First-principles data

We ran r2SCAN meta-GGA on Mn3Ga2O8 in P-1, no. 2 and found that its density is 5.04 g/cm³, its cohesive energy is 4.84 eV/atom and its states at Fermi level is 0.018 per eV per atom.

When ZrPt in Cmcm is calculated with DFT (PBE), the density is 12.28 g/cm³, the energy above competing phases is -115 meV/atom, the cohesive energy is 6.97 eV/atom and the states at Fermi level is 0.42 per eV per atom.

When Zr3O in R-3c is calculated with DFT (PBE), the density is 6.66 g/cm³, the energy above competing phases is -23 meV/atom, the cohesive energy is 6.82 eV/atom and the states at Fermi level is 0.39 per eV per atom.

We ran r2SCAN+U on Co2O3 in P-1, no. 2 and found that its density is 5.99 g/cm³. Measurements on Co2O3 (hexagonal) find a density of 5.18 g/cm³.

We ran r2SCAN meta-GGA on ThIr in Pnma, no. 62 and found that its density is 14.97 g/cm³, its energy above competing phases is 27 meV/atom, its cohesive energy is 7.60 eV/atom and its states at Fermi level is 0.57 per eV per atom.

When GdNiGe in Pnma, no. 62 is calculated with r2SCAN meta-GGA, the density is 8.87 g/cm³, the energy above competing phases is -25 meV/atom, the cohesive energy is 4.95 eV/atom and the states at Fermi level is 0.64 per eV per atom.

We ran r2SCAN meta-GGA on Y5NiGaPb in Fmmm, no. 69 and found that its density is 6.20 g/cm³, its energy above competing phases is 21 meV/atom, its cohesive energy is 4.40 eV/atom and its states at Fermi level is 0.80 per eV per atom.

We ran r2SCAN meta-GGA on C11b Ti2Pd and found that its density is 7.03 g/cm³, its cohesive energy is 4.94 eV/atom and its states at Fermi level is 0.58 per eV per atom.

We ran r2SCAN meta-GGA on Ti3FeB5 in Cmcm and found that its density is 5.02 g/cm³, its energy above competing phases is 16 meV/atom, its cohesive energy is 6.47 eV/atom and its states at Fermi level is 0.23 per eV per atom.

We ran r2SCAN meta-GGA on LuZnAlGe2 in P3m1, no. 156 and found that its density is 6.93 g/cm³, its energy above competing phases is -37 meV/atom, its cohesive energy is 3.88 eV/atom and its states at Fermi level is 0.14 per eV per atom.

We ran r2SCAN meta-GGA on Zn2Ge3O8 in P4_332, no. 212 and found that its density is 5.71 g/cm³, its energy above competing phases is 5 meV/atom and its cohesive energy is 4.65 eV/atom. In experiments on Zn2Ge3O8 (P4332), the density is 5.72 g/cm³ (ordered spinel, X-ray density).

We ran r2SCAN meta-GGA on Mn3Ni8Sb5 in Pm-3m, no. 221 and found that its density is 8.87 g/cm³, its energy above competing phases is 243 meV/atom, its cohesive energy is 3.77 eV/atom and its states at Fermi level is 0.36 per eV per atom.

When MoFe6Al in P4/mmm, no. 123 is calculated with r2SCAN meta-GGA, the density is 7.68 g/cm³, the energy above competing phases is 113 meV/atom, the cohesive energy is 4.65 eV/atom and the states at Fermi level is 0.73 per eV per atom.

When Cs4Cu4Se5 in C2/m, no. 12 (no spin) is calculated with r2SCAN meta-GGA, the density is 4.98 g/cm³, the cohesive energy is 3.14 eV/atom and the states at Fermi level is 0.515 per eV per atom.

We ran r2SCAN meta-GGA on Co3Si in Fm-3m, no. 225 and found that its density is 7.99 g/cm³, its cohesive energy is 4.95 eV/atom and its states at Fermi level is 0.703 per eV per atom.

We ran r2SCAN+U on Na4Fe7O12 in C2, no. 5 and found that its density is 4.52 g/cm³ and its energy above competing phases is 38 meV/atom.